First-principles data

TlK2Br3 (space group Immm) was studied in mBEEF (remark: doubtful), where its mh* (harmonic average over directions) equals 1.050 m0.
SnZrPb2O6 (space group Pmm2) was studied in DFT-PBEsol (remark: doubtful), where its mh* (harmonic average over directions) equals 1.016 m0.
Ge3Bi2Te6 (space group R-3m) was studied in vdW-DF3-opt2, where its mh* (harmonic average over directions) equals 0.125 m0.
Cd2PbSSe2 (space group Cm) was studied in DFT-HSE06 (remark: doubtful), where its mh* (harmonic average over directions) equals 0.957 m0.
Pt2HfS6 (space group P-31m) was studied in MN15-L, where its mh* (harmonic average over directions) equals 0.741 m0.
HgLi2GeS3Se (space group Cm) was studied in DFT-r2SCAN (remark: doubtful), where its mh* (harmonic average over directions) equals 1.407 m0.
Within LAK, Pb5GeO8 (space group P-1) ((001) biaxial strain, ε∥ = +2%, ε⊥ = 0) (remark: doubtful) is found to have a mh* (harmonic average over directions) of 1.785 m0.
Within vdW-DF-C09, LiNGeO (space group R-3) is found to have a mh* (harmonic average over directions) of 1.365 m0.
Li10SiP2Se12 (space group P42mc) (+1% strain along [100], no Poisson relaxation) was studied in DFT-PBEsol (remark: doubtful), where its mh* (harmonic average over directions) equals 1.747 m0.
NaAuO2 (space group Cmcm) (+3% uniaxial strain along [010]) was studied in DFT-PBEsol (remark: doubtful), where its mh* (harmonic average over directions) equals 2.116 m0.
Within DFT-PBEsol, Mg4Rb2Cs2Sb3As (space group I4mm) is found to have a mh* (harmonic average over directions) of 0.499 m0, an isotropic shear modulus μ (Hill approximation) of 12.98 GPa, a Young's modulus (Voigt–Reuss–Hill average) of 32.13 GPa, a C11 of 51.50 GPa and a C12 of 6.48 GPa.
Within DFT-r2SCAN, HfZrSi4C6 (space group Cm) (+1% biaxial strain in the (001) plane) is found to have a mh* (harmonic average over directions) of 0.882 m0, a strain energy of 2.292 meV atom⁻¹ and an average of the two in-plane principal stresses (tension taken as positive) of 3.127 GPa.